Simulation summary

Q: What does r²SCAN give for wurtzite AlN with Ca on 8.33% of the cation sites and Hf on 8.33% of the cation sites ((0001) film at +1% biaxial strain, one quasi-random Al40Ca4Hf4N48 cell, uniform polarization reversal through the layered hexagonal structure) (remark: the same calculation in r2SCAN+rVV10 missed its lab check; real films switch at far lower fields)?
A: The forward intrinsic coercive field (maximum-slope estimate from the switching path) is 28.0 MV/cm and the intrinsic coercive field for backward switching, from the steepest slope of the energy path is 26.6 MV/cm.

Q: What does r²SCAN+rVV10 give for polar orthorhombic (Pca21) Hf0.25Zr0.75O2 with Ca on 6.25% of the cation sites and compensating vacancies on 3.12% of the O sites (stress-free, one quasi-random Zr23Hf7Ca2O62 cell, uniform polarization reversal with the polar and spacer layers swapping roles) (remark: this method missed its lab check; real films switch at far lower fields)?
A: The forward intrinsic coercive field (maximum-slope estimate from the switching path) is 8.2 MV/cm and the intrinsic coercive field for backward switching, from the steepest slope of the energy path is 2.8 MV/cm.

Task: estimate the LDA result for wz-Al0.75Sc0.25N:Zn,Hf with 2.08% Zn and 2.08% Hf as percentages of all cation sites (stress-free, one quasi-random Al34Sc12HfZnN48 cell, uniform polarization reversal through the layered hexagonal structure) (remark: the same calculation in r2SCAN+rVV10 missed its lab check; real films switch at far lower fields).
Answer: forward intrinsic coercive field (maximum-slope estimate from the switching path) 12.3 MV/cm and intrinsic coercive field for backward switching, from the steepest slope of the energy path 11.5 MV/cm

Task: estimate the r²SCAN+rVV10 result for polar orthorhombic ZrO2 (space group Pca2_1) with 6.25% of the cations replaced by La and 3.12% by Mo (stress-free, one quasi-random Zr29La2MoO64 cell, uniform polarization reversal with oxygen crossing the cation planes, through Pbcm) (remark: this method missed its lab check; real films switch at far lower fields).
Answer: forward intrinsic coercive field (maximum-slope estimate from the switching path) 13.4 MV/cm and intrinsic coercive field for backward switching, from the steepest slope of the energy path 13.2 MV/cm

Task: estimate the GGA-PBEsol result for polar orthorhombic (Pca21) Hf0.5Zr0.5O2 with Li on 6.25% of the cation sites and compensating vacancies on 4.69% of the O sites (stress-free, one quasi-random Hf15Zr15Li2O61 cell, uniform polarization reversal with oxygen crossing the cation planes, through Pbcm) (remark: the same calculation in r2SCAN+rVV10 missed its lab check; the polar phase is strongly distorted; real films switch at far lower fields).
Answer: forward intrinsic coercive field (maximum-slope estimate from the switching path) 21.1 MV/cm and intrinsic coercive field for backward switching, from the steepest slope of the energy path 15.7 MV/cm

Task: estimate the GGA-PBEsol result for w-Al0.75Sc0.25N:(Si,C) with Si substituting 2.08% of cations and C substituting 2.08% of anions (stress-free, one quasi-random Al35Sc12SiCN47 cell, uniform polarization reversal through the layered hexagonal structure) (remark: the same calculation in r2SCAN+rVV10 missed its lab check; real films switch at far lower fields).
Answer: forward intrinsic coercive field (maximum-slope estimate from the switching path) 13.2 MV/cm and intrinsic coercive field for backward switching, from the steepest slope of the energy path 12.6 MV/cm

Q: What does LDA give for polar orthorhombic (Pca21) Hf0.25Zr0.75O2 with Sc on 6.25% of the cation sites and compensating vacancies on 1.56% of the O sites (stress-free, one quasi-random Zr23Hf7Sc2O63 cell, uniform polarization reversal with the polar and spacer layers swapping roles) (remark: the same calculation in r2SCAN+rVV10 missed its lab check; real films switch at far lower fields)?
A: The forward intrinsic coercive field (maximum-slope estimate from the switching path) is 9.4 MV/cm and the intrinsic coercive field for backward switching, from the steepest slope of the energy path is 8.1 MV/cm.

Task: estimate the LDA result for Ca-substituted polar orthorhombic Hf0.25Zr0.75O2 with Ca on 3.12% of cation sites and 1.56% of the O sites vacant to compensate it (stress-free, one quasi-random Zr24Hf7CaO63 cell, uniform polarization reversal with the polar and spacer layers swapping roles) (remark: the same calculation in r2SCAN+rVV10 missed its lab check; real films switch at far lower fields).
Answer: forward intrinsic coercive field (maximum-slope estimate from the switching path) 8.6 MV/cm and intrinsic coercive field for backward switching, from the steepest slope of the energy path 8.5 MV/cm

Task: estimate the GGA-PBEsol result for wz-AlN:Mg,Si with 8.33% Mg and 8.33% Si as percentages of all cation sites ((0001) film at +1% biaxial strain, one quasi-random Al40Mg4Si4N48 cell, uniform polarization reversal through the layered hexagonal structure) (remark: the same calculation in r2SCAN+rVV10 missed its lab check; real films switch at far lower fields).
Answer: forward intrinsic coercive field (maximum-slope estimate from the switching path) 30.8 MV/cm and intrinsic coercive field for backward switching, from the steepest slope of the energy path 31.0 MV/cm

Task: estimate the LDA result for polar orthorhombic ZrO2 (space group Pca2_1) with 3.12% of the cations replaced by Sr and 3.12% by W (stress-free, one quasi-random Zr30SrWO64 cell, uniform polarization reversal through the tetragonal structure) (remark: the same calculation in r2SCAN+rVV10 missed its lab check; real films switch at far lower fields).
Answer: forward intrinsic coercive field (maximum-slope estimate from the switching path) 8.9 MV/cm and intrinsic coercive field for backward switching, from the steepest slope of the energy path 9.6 MV/cm

Q: What does LDA give for Hf0.5Zr0.5O2, polar orthorhombic Pca21 structure, O sublattice 3.12% vacant with no charge compensation ((001) film at -2% biaxial strain, one quasi-random Hf16Zr16O62 cell, uniform polarization reversal through the tetragonal structure) (remark: the same calculation in r2SCAN+rVV10 missed its lab check; real films switch at far lower fields)?
A: The forward intrinsic coercive field (maximum-slope estimate from the switching path) is 14.9 MV/cm and the intrinsic coercive field for backward switching, from the steepest slope of the energy path is 14.4 MV/cm.

Q: What does r²SCAN give for wz-AlN:Be,Sn with 12.5% Be and 12.5% Sn as percentages of all cation sites (stress-free, one quasi-random Al36Be6Sn6N48 cell, uniform polarization reversal through the layered hexagonal structure) (remark: the same calculation in r2SCAN+rVV10 missed its lab check; real films switch at far lower fields)?
A: The forward intrinsic coercive field (maximum-slope estimate from the switching path) is 28.5 MV/cm and the intrinsic coercive field for backward switching, from the steepest slope of the energy path is 28.6 MV/cm.

Q: What does GGA-PBEsol give for polar orthorhombic ZrO2 (space group Pca2_1) with 3.12% of the cations replaced by Ba and 3.12% by W (stress-free, one quasi-random Zr30BaWO64 cell, uniform polarization reversal with oxygen crossing the cation planes, through Pbcm) (remark: the same calculation in r2SCAN+rVV10 missed its lab check; real films switch at far lower fields)?
A: The forward intrinsic coercive field (maximum-slope estimate from the switching path) is 13.8 MV/cm and the intrinsic coercive field for backward switching, from the steepest slope of the energy path is 16.1 MV/cm.

Task: estimate the r²SCAN+rVV10 result for Hf0.5Zr0.5O2, polar orthorhombic Pca21 structure, O sublattice 1.56% vacant with no charge compensation ((111) film at +2% biaxial strain, one quasi-random Hf16Zr16O63 cell, uniform polarization reversal with the polar and spacer layers swapping roles) (remark: this method missed its lab check; another path to the same state is lower; real films switch at far lower fields).
Answer: forward intrinsic coercive field (maximum-slope estimate from the switching path) 14.2 MV/cm and intrinsic coercive field for backward switching, from the steepest slope of the energy path 12.9 MV/cm

Q: What does r²SCAN+rVV10 give for wurtzite-structure AlN with 6.25% anion-site occupancy by oxygen and 2.08% charge-compensating metal-site vacancies ((0001) film at 0% biaxial strain, Al47N45O3 cell, uniform polarization reversal through the layered hexagonal structure) (remark: this method missed its lab check; real films switch at far lower fields)?
A: The forward intrinsic coercive field (maximum-slope estimate from the switching path) is 38.8 MV/cm and the intrinsic coercive field for backward switching, from the steepest slope of the energy path is 38.8 MV/cm.

Q: What does r²SCAN give for cerium-doped wurtzite ZnO (2.08% of the cation sites) with 2.08% compensating cation vacancies (stress-free, one quasi-random Zn46CeO48 cell, uniform polarization reversal through the layered hexagonal structure) (remark: the same calculation in r2SCAN+rVV10 missed its lab check; real films switch at far lower fields)?
A: The forward intrinsic coercive field (maximum-slope estimate from the switching path) is 17.9 MV/cm and the intrinsic coercive field for backward switching, from the steepest slope of the energy path is 17.9 MV/cm.

Q: What does r²SCAN give for w-Al0.75Sc0.25N:(Be,O) with Be substituting 2.08% of cations and O substituting 2.08% of anions (stress-free, one quasi-random Al35Sc12BeN47O cell, uniform polarization reversal through the layered hexagonal structure) (remark: the same calculation in r2SCAN+rVV10 missed its lab check; real films switch at far lower fields)?
A: The forward intrinsic coercive field (maximum-slope estimate from the switching path) is 18.5 MV/cm and the intrinsic coercive field for backward switching, from the steepest slope of the energy path is 17.9 MV/cm.

Q: What does r²SCAN give for Zn-substituted polar orthorhombic Hf0.5Zr0.5O2 with Zn on 3.12% of cation sites and 1.56% of the O sites vacant to compensate it ((111) film at +2% biaxial strain, one quasi-random Zr16Hf15ZnO63 cell, uniform polarization reversal with the polar and spacer layers swapping roles) (remark: the same calculation in r2SCAN+rVV10 missed its lab check; another path to the same state is lower; real films switch at far lower fields)?
A: The forward intrinsic coercive field (maximum-slope estimate from the switching path) is 10.3 MV/cm and the intrinsic coercive field for backward switching, from the steepest slope of the energy path is 9.0 MV/cm.

Task: estimate the r²SCAN result for Pca2_1 Hf0.5Zr0.5O2:(Al,Sc) with 3.12% Al and 3.12% Sc on the cation sublattice and 1.56% charge-compensating V_O on the O sublattice (stress-free, one quasi-random Hf15Zr15AlScO63 cell, uniform polarization reversal with oxygen crossing the cation planes, through Pbcm) (remark: the same calculation in r2SCAN+rVV10 missed its lab check; real films switch at far lower fields).
Answer: forward intrinsic coercive field (maximum-slope estimate from the switching path) 14.7 MV/cm and intrinsic coercive field for backward switching, from the steepest slope of the energy path 14.4 MV/cm

Q: What does r²SCAN give for polar orthorhombic (Pca21) Hf0.5Zr0.5O2 with Ce on 12.5% of the cation sites ((111) film at +2% biaxial strain, one quasi-random Hf14Zr14Ce4O64 cell, uniform polarization reversal with the polar and spacer layers swapping roles) (remark: the same calculation in r2SCAN+rVV10 missed its lab check; another path to the same state is lower; real films switch at far lower fields)?
A: The forward intrinsic coercive field (maximum-slope estimate from the switching path) is 8.5 MV/cm and the intrinsic coercive field for backward switching, from the steepest slope of the energy path is 8.8 MV/cm.

Task: estimate the LDA result for polar orthorhombic (Pca21) ZrO2 with La on 3.12% of the cation sites and H on 1.56% of the anion sites (stress-free, one quasi-random Zr31LaO63H cell, uniform polarization reversal with the polar and spacer layers swapping roles) (remark: the same calculation in r2SCAN+rVV10 missed its lab check; real films switch at far lower fields).
Answer: forward intrinsic coercive field (maximum-slope estimate from the switching path) 9.7 MV/cm and intrinsic coercive field for backward switching, from the steepest slope of the energy path 9.0 MV/cm

Task: estimate the LDA result for Gd-substituted polar orthorhombic Hf0.5Zr0.5O2 with Gd on 12.5% of cation sites and 3.12% of the O sites vacant to compensate it ((001) film at 0% biaxial strain, one quasi-random Hf14Zr14Gd4O62 cell, uniform polarization reversal with oxygen crossing the cation planes, through Pbcm) (remark: the same calculation in r2SCAN+rVV10 missed its lab check; real films switch at far lower fields).
Answer: forward intrinsic coercive field (maximum-slope estimate from the switching path) 21.3 MV/cm and intrinsic coercive field for backward switching, from the steepest slope of the energy path 29.5 MV/cm

Task: estimate the LDA result for wz-GaN:Ca,Ge with 12.5% Ca and 12.5% Ge as percentages of all cation sites (stress-free, one quasi-random Ga36Ca6Ge6N48 cell, uniform polarization reversal through the layered hexagonal structure) (remark: the same calculation in r2SCAN+rVV10 missed its lab check; real films switch at far lower fields).
Answer: forward intrinsic coercive field (maximum-slope estimate from the switching path) 38.2 MV/cm and intrinsic coercive field for backward switching, from the steepest slope of the energy path 38.4 MV/cm

Task: estimate the LDA result for polar orthorhombic (Pca21) HfO2 with Sc on 6.25% of the cation sites and compensating vacancies on 1.56% of the O sites ((001) film at 0% biaxial strain, one quasi-random Hf30Sc2O63 cell, uniform polarization reversal through the tetragonal structure) (remark: the same calculation in r2SCAN+rVV10 missed its lab check; real films switch at far lower fields).
Answer: forward intrinsic coercive field (maximum-slope estimate from the switching path) 15.1 MV/cm and intrinsic coercive field for backward switching, from the steepest slope of the energy path 14.6 MV/cm